DFT results

Formula & Theory & Remark & Dissociation energy at 0 K [eV] \\
\hline
gas-phase reaction AsH$_{2}$(OH)⁻ → AsH(OH) + H⁻ & ωB97M-V//ωB97X-D3(BJ) & not checked against measurements; more diffuse functions might bind the anion more; the ion is at best metastable & 1.70 \\
gas-phase dissociation SiH(OEt)3⁺ → Si(OEt)3⁺ + H & ωB97M-V//ωB97X-D3(BJ) & not checked against measurements & 0.38 \\